- InSbSeTe2, free-standing 2D crystal, in the BiSbSeTe2 lattice: DFT-r2SCAN ⟨dNN⟩ 2.947 angstrom, thickness between the outermost atoms 6.693 angstrom, avg. NN distance at the In site (6 neighbors) 2.946 angstrom
- NbSnS4 (space group P2/m, No. 10), uniaxially strained by -2.25% along [010], zero transverse strain: PBE+D3(BJ) ⟨dNN⟩ 2.487 angstrom, shortest S nearest-neighbour distance 2.472 angstrom, distance from S to its farthest first-shell neighbor 2.634 angstrom
- WMoSe4 (space group P-6m2), +2% biaxial strain in the (0001) plane, other dimensions held: rev-vdW-DF2 ⟨dNN⟩ 2.557 angstrom, shortest Mo nearest-neighbour distance 2.554 angstrom, distance from Mo to its farthest first-shell neighbor 2.554 angstrom
- HfWTi2C4 (space group C2/m, No. 12), sheared by +1.8% between the [100] and [010] axes: DFT-PBE ⟨dNN⟩ 2.175 angstrom, shortest W nearest-neighbour distance 2.186 angstrom, distance from W to its farthest first-shell neighbor 2.217 angstrom